Calculated properties

formula, symmetry, system, theory, remark, result
AsBr2F, Cm, -, HSE06+D3(BJ), doubtful: it relaxed to a cell whose proportions differ from the given one's by over 8%, volume 28.1 Å³/atom
AlGaLa4Ru4, C2, -2.4% biaxial strain parallel to (100), r2SCAN+SOC, -, computed band gap 0.00 eV
TiFe4Ir, F-43m, +2.4% uniaxial strain along [001], MACE-MPA-0 (machine-learned potential), -, volume 13.0 Å³/atom
NbPtS6Sn, P3m1, at 1 GPa, r2SCAN+rVV10, -, change in volume -2.706 %
Pb2FeMoO6, Fm-3m, -, MACE-MPA-0 (machine-learned potential), -, bulk modulus 159 GPa
Ru7PtNi2, P3m1, -, PBEsol, -, formation energy 0.08 eV/atom
Be2Hg3Se3Te2, R3m, at 4 GPa, PBEsol, -, density of states within about 0.2 eV of the Fermi level 0.371 states/eV per atom
Co5Pt6Si, Cmmm, -, r2SCAN, -, formation energy -0.23 eV/atom
BeGe2HgP4, C2, -, PBEsol, -, volume 19.6 Å³/atom
CoFe3Ni4, I4/mmm, -, rev-vdW-DF2, doubtful, density of states within about 0.4 eV of the Fermi level 0.852 states/eV per atom; spin polarisation near the Fermi level -36.39 %; largest spin moment on one atom 2.666 μB
Ca2CuF8, C2/m, +2% biaxial strain parallel to (010), PBEsol+DMFT, -, computed band gap 0.00 eV
Cu2P3SbSn2, C2, -, PBEsol, -, formation energy 0.01 eV/atom
Ge2In4La3, C2/m, -, HSE06, -, lowest optical phonon at the zone centre (negative if imaginary) 45.95 cm⁻¹
Ba2CuPt3Sn4, P-4m2, under uniaxial strain of +4.5% in the [001] direction, r2SCAN, doubtful, energy relative to the unstrained cell 11.44 meV/atom
CaCu4P2, R-3m, -, HSE06, doubtful: it includes the strain energy of another functional's geometry, formation energy -0.49 eV/atom
Sb2S2Te, I4/mmm, -, LDA, -, density of states within about 0.2 eV of the Fermi level 0.331 states/eV per atom
Ge2NpRh2, I4/mmm, under uniaxial strain of +3% in the [001] direction, HSE06, -, magnetic moment 0.85 μB/atom
C18H4F4N4S4, P-1, -, LDA, doubtful: it includes the strain energy of another functional's geometry, formation energy -0.09 eV/atom
Ni2GeSi, Pmc21, -0.8% uniaxial strain along [100], r2SCAN, -, volume 12.6 Å³/atom
Cs2Cu2Te4Zr, C222, -1.5% biaxial strain parallel to (001), HSE06, -, lattice constant a 6.240 Å; lattice constant b 15.28 Å; lattice constant c 6.393 Å; density 5.417 g/cm³; mean distance to the nearest neighbour 2.950 Å; shortest distance from Zr to its first shell of neighbours 2.721 Å
ordered Mo2.5W0.5Ru2, P4/mmm, -, PET-OMat-S (machine-learned potential), doubtful: the cell is unstable against strain in DFT, elastic constant C11 204.3 GPa; elastic constant C12 361.5 GPa; elastic constant C13 206.4 GPa; elastic constant C33 368.7 GPa; elastic constant C44 93.97 GPa
Mn3Al4, I4/mmm, -, TASK, -, density of states within about 0.2 eV of the Fermi level 0.391 states/eV per atom; spin polarisation near the Fermi level -44.04 %; largest spin moment on one atom 3.616 μB
Sc3VC2P2, P-3m1, -, HSE06, -, volume 14.1 Å³/atom
CaMnAsH, P4/nmm, at 10 GPa, r2SCAN, -, magnetic moment 0.49 μB/atom